Simulation summary

Crystal & Symmetry & System & Method & Remark & E$_{vac}$ − E$_{F}$ [eV] \\
\hline
Al1 Ta6 Ti8 & R-3, rhombohedral & (10-11) surface plane, d$_{slab}$ = 11.8 Å & r²SCAN+SOC & - & 3.53 \\
Cl1 Hf3 Se9 Ti1 Zr1 & - & isolated sheet, closely spaced impurity pair & GGA-PBEsol & doubtful & 5.01 \\
Cr2 V3 W3 & Immm, orthorhombic & (010) surface plane, d$_{slab}$ = 10.7 Å & HSE06 & - & 4.94 \\
Pd5Cu2Sb & I4/mmm & (100) surface, 4.0 Å film & r²SCAN+SOC & - & 4.72 \\
As2 Hf1 Ni1 & - & film, in (001) orientation,, thickness ≈ 13 Å, indices referred to the ordered cell, Bi substituted for the outermost As & r²SCAN & - & 4.14 \\
Sc1 Se1 Zr1 & P4/nmm, tetragonal & (101) surface plane, d$_{slab}$ = 10.4 Å & WC & - & 2.87 \\
Rh8 V1 & - & film, in (100) orientation,, film thickness ~8 Å, {110}-oriented with respect to the parent cubic axes, Co in place of the outermost Rh & LDA & doubtful & 4.44 \\
Co1 Fe1 Ni1 Pd1 & P4mm, tetragonal & (110) surface plane, d$_{slab}$ = 3.6 Å & HSE06 & doubtful & 4.42 \\
RhAg8 & I4/mmm & (100) surface, 8.5 Å film & r²SCAN & doubtful & 4.12 \\
Hf2 Se10 V2 Zr1 & C2/m, monoclinic & isolated sheet, 1 ML & LDA & - & 5.83 \\
NiSn2 & Pnma & (010) surface, 6.0 Å film & r²SCAN & - & 4.27 \\
Mg2ZrRh & I4/mmm & (100) surface, 4.3 Å film & r²SCAN & - & 3.65 \\
Rh3 Ti2 & I4/mmm, tetragonal & (001) surface plane, d$_{slab}$ = 22.4 Å & r²SCAN & - & 4.24 \\
Co1 Ge2 Hf1 & P4/nmm, tetragonal & (100) surface plane, d$_{slab}$ = 11.3 Å & r²SCAN & - & 4.40 \\
As1 B3 N2 & I-4m2, tetragonal & (100) surface plane, d$_{slab}$ = 7.1 Å & PBEsol+D3(BJ) & doubtful & 4.14 \\
Hf1 Se6 Ti1 V1 & - & isolated sheet & HSE06 & - & 6.16 \\
Nb1 Ni1 Rh1 & Amm2, orthorhombic & (100) surface plane, d$_{slab}$ = 17.3 Å & MS0 & - & 4.44 \\
Ag1 Cu8 Pt3 & C2/m, monoclinic & (001) surface plane, d$_{slab}$ = 19.2 Å & r²SCAN & doubtful: the cells may differ in a second way, such as a distortion that only some of them made, so their differences needn't come from the stated change & 4.91 \\
Au3SnSb2 & I4/mmm & (100) surface, 8.0 Å film & HISS & - & 4.73 \\
Hf4 N5 Ti1 & I4/m, tetragonal & (001) surface plane, d$_{slab}$ = 4.5 Å & r²SCAN & - & 2.76 \\
ZrS & P4/nmm & (100) surface, 8.9 Å film & MS1 & - & 3.05 \\
AsP5 & - & Te substituting for P (site 2 of 5) in a sheet, 1 in 25 & r²SCAN & doubtful & 4.13 \\
Co3 Rh1 & P6$_{3}$/mmc, hexagonal & (0001) surface plane, d$_{slab}$ = 4.1 Å & HSE06 & doubtful: the cells may be in different spin or electronic states, so their differences needn't come from the stated change & 4.47 \\
Au5 Ba1 & P6/mmm, hexagonal & (10-10) surface plane, d$_{slab}$ = 4.0 Å & rev-vdW-DF2 & - & 5.00 \\
Co1 Ir2 Zn1 & P4mm, tetragonal & (110) surface plane, d$_{slab}$ = 3.8 Å & GGA-PBEsol & - & 5.06 \\
Al1 Ga1 Sc1 & Pnma, orthorhombic & (010) surface plane, d$_{slab}$ = 8.1 Å & LDA & - & 4.34 \\
Mg2CuNiGe2 & - & (010) film, about 12 Å thick ({001} on the underlying tetragonal axes), with Cd for the outermost Mg & mBEEF & - & 4.32 \\
Al4 Ir2 Ni1 Pt1 & P4mm, tetragonal & (110) surface plane, d$_{slab}$ = 6.2 Å & GGA-PBEsol & - & 5.02 \\
HfPtSe2Te2 & - & neutral Hf vacancy in a sheet, 36-atom cell & HSE06 & - & 5.41 \\
Co1 Sb1 Sc4 & C2/c, monoclinic & (010) surface plane, d$_{slab}$ = 12.2 Å & r²SCAN & - & 3.39 \\
O4 Pt1 Ru1 & P2$_{1}$/c, monoclinic & (010) surface plane, d$_{slab}$ = 6.7 Å & TM & - & 6.08 \\
Co3 Si1 & I4/mcm, tetragonal & (101) surface plane, d$_{slab}$ = 8.0 Å & HSE06 & doubtful & 4.94 \\